Be (space group P63/mmc) was studied in DFT (PBE), where its elastic constant C33 equals 380 GPa, its elastic constant C44 equals 165 GPa and its elastic constant C66 equals 143 GPa. When it is measured, the C33 is 336.4 GPa (single crystal, 298 K, adiabatic), the C44 is 166.2 GPa (hexagonal, single crystal, 75 K) and the C66 is 132.8 GPa (hcp, 300 K).